First-principles data

Ga$_{2}$AlSe$_{2}$S$_{2}$ (P6$_{3}$/mmc)
functional: r2SCAN+rVV10
formation energy from the elements: -0.9 eV per atom

Mg$_{5}$Si$_{3}$As$_{6}$Te$_{2}$ (I$\bar{4}$3m)
functional: HSE06 hybrid DFT
formation energy from the elements: -0.5 eV per atom

PoS$_{2}$ (P$\bar{3}$m1)
functional: rev-vdW-DF2
formation energy from the elements: -0.1 eV per atom

ZnBe$_{3}$Te$_{4}$ (I$\bar{4}$2m)
functional: r2SCAN+rVV10
formation energy from the elements: -0.5 eV per atom

In$_{17}$RuMo$_{2}$SbO$_{36}$ (P1)
functional: r2SCAN meta-GGA
formation energy from the elements: -1.8 eV per atom

Ba$_{5}$BiO$_{7}$ (C2/m)
functional: r2SCAN+rVV10
formation energy from the elements: -2.5 eV per atom

LaTa2VO9 (P21)
functional: r2SCAN meta-GGA
formation energy from the elements: -3.1 eV per atom

Ti2W3N6 (P63/mcm)
functional: r2SCAN meta-GGA
formation energy from the elements: -1.0 eV per atom